With r2SCAN+rVV10, we obtain for a free-standing (01-11) film of 6 cation layers cut from hexagonal (P-3m1) La2O3 (indices based on a 3.9 × 3.9 × 6.1 Å unit cell, -2% in-plane biaxial strain, no adsorbates) (remark: not checked against measurements) an in-plane stress σ along the 3.85 Å cell vector (bulk reference at the same strain, + tensile, − compressive) of -2.41 GPa, a bulk in-plane stress normal to the 3.85 Å cell axis at the film's strain (negative if compressive) of -2.99 GPa, an in-plane shear stress along the 3.85 Å cell axis (absolute value, bulk reference at the same strain) of 0.07 GPa, a σ_surf along the 3.85 Å cell vector (tension-positive convention) of 1.84 N/m, a surface stress component perpendicular to the 3.85 Å axis (positive in tension) of 1.19 N/m and an absolute shear surface stress along the 3.85 Å lattice vector of 0.01 N/m.

With r2SCAN+rVV10, we obtain for a freestanding anatase-phase (I41/amd) TiO2 nanosheet with (101) faces and 4 cation layers (both in-plane lattice parameters strained by +2%, bare faces) (remark: not checked against measurements) an in-plane stress σ along the 3.85 Å cell vector (bulk reference at the same strain, + tensile, − compressive) of 6.93 GPa, a bulk in-plane stress normal to the 3.85 Å cell axis at the film's strain (negative if compressive) of 4.43 GPa, an in-plane shear stress along the 3.85 Å cell axis (absolute value, bulk reference at the same strain) of 0.00 GPa, a σ_surf along the 3.85 Å cell vector (tension-positive convention) of 2.75 N/m, a surface stress component perpendicular to the 3.85 Å axis (positive in tension) of 1.70 N/m and an absolute shear surface stress along the 3.85 Å lattice vector of 0.00 N/m.